First-principles data

an O vacancy near the interface of amorphous HfO2 on single-layer WSe2 (in the amorphous HfO2, 2.0 Å away from interface 1) was studied in HSE06+D3(BJ) (remark: one site in one model; a metastable level; this method missed its lab check), where its Et − EV (+1/0, ML WSe2) equals 1.61 eV.